La5Si3 in I4/mcm, +3.6% shear strain between [100] and [001] by AM05 → density of states within about 0.4 eV of the Fermi level 0.937 states/eV per atom
beta1-ZnNi, uniaxial strain ε = -0.5% along [110] by WC → density of states within about 0.2 eV of the Fermi level 0.301 states/eV per atom, energy relative to the unstrained cell 0.141 meV/atom, uniaxial stress, positive in tension -0.641 GPa
Al$_{2}$Hf$_{5}$C$_{3}$ in R-3m, ε$_{biax}$ = -2.4% in the (0001) plane by PBEsol (remark: doubtful) → density of states within about 0.2 eV of the Fermi level 0.267 states/eV per atom
TiSnPb$_{2}$O$_{6}$ in P4mm by PBEsol (remark: doubtful) → mean electron effective mass 0.77 electron masses